sinoite (Si2N2O), defect pair of an O-on-N antisite defect and an Al-for-Si substitution (O_N–Al_Si), q = -1, S = 1/2, approximately C1 symmetry
functional: r2SCAN on HSE06 geometries
remark: this charge is never the stable one
net spin on all the Al atoms: 0.00 electrons
net spin on all the N atoms: 0.21 electrons
net spin on all the O atoms: 0.14 electrons
net spin on all the Si atoms: 0.65 electrons

alpha-Al2O3, defect pair of an O self-interstitial and a Cl-for-O substitution (O_i–Cl_O), q = 0, S = 1/2, approximately C1 symmetry
functional: PBEsol on HSE06 geometries
remark: this charge is never the stable one
net spin on all the Al atoms: 0.00 electrons
net spin on all the Cl atoms: 0.00 electrons
net spin on all the O atoms: 1.00 electrons

AlN, defect pair of a Hf-for-Al substitution and a Be-for-Al substitution (Hf_Al–Be_Al), q = -1, S = 1/2, approximately C1 symmetry
functional: HSE06
net spin on all the Al atoms: 0.31 electrons
net spin on all the Be atoms: 0.00 electrons
net spin on all the Hf atoms: 0.39 electrons
net spin on all the N atoms: 0.29 electrons

monoclinic Ga2O3, defect pair of a Be-for-Ga substitution and an Al-for-Ga substitution (Be_Ga–Al_Ga), charge +1, spin 1, on the Ga site with 4 O at a mean 1.84 Å and the Ga site with 6 O at a mean 2.00 Å, about C1 symmetry
functional: r2SCAN on HSE06 geometries
net spin on all the Al atoms: 0.00 electrons
net spin on all the Be atoms: -0.02 electrons
net spin on all the Ga atoms: -0.04 electrons
net spin on all the O atoms: 2.06 electrons

hexagonal GeO2, Al-for-Ge substitution (Al_Ge), q = 0, S = 1/2, approximately C1 symmetry
functional: HSE06
remark: HSE06, which gave the structure, may spread the hole too far
net spin on all the Al atoms: -0.01 electrons
net spin on all the Ge atoms: -0.01 electrons
net spin on all the O atoms: 1.02 electrons

4H-SiC (P63mc), Al on Si's site next to vanadium (V, which isn't a vacancy) on Si's site, 4H polytype, charge -1, spin 1/2, on the hexagonal site of Si and the quasi-cubic site of Si, about Cs symmetry
functional: PBEsol on HSE06 geometries
net spin on all the Al atoms: 0.00 electrons
net spin on all the C atoms: -0.01 electrons
net spin on all the Si atoms: 0.10 electrons
net spin on all the V atoms: 0.91 electrons

GaN, defect pair of a Ca-for-Ga substitution and an Al-for-Ga substitution (Ca_Ga–Al_Ga), Q = +1, S = 1, ~C1
functional: HSE06
net spin on all the Al atoms: 0.00 electrons
net spin on all the Ca atoms: 0.09 electrons
net spin on all the Ga atoms: -0.05 electrons
net spin on all the N atoms: 1.96 electrons

hexagonal BN, defect pair of an O-for-N substitution and an Al-for-B substitution (O_N–Al_B), lattice parameters fixed at measured values, defect charge 0, total spin 1/2, approximate point group Cs
functional: HSE06
net spin on all the Al atoms: 0.26 electrons
net spin on all the B atoms: 0.42 electrons
net spin on all the N atoms: 0.26 electrons
net spin on all the O atoms: 0.06 electrons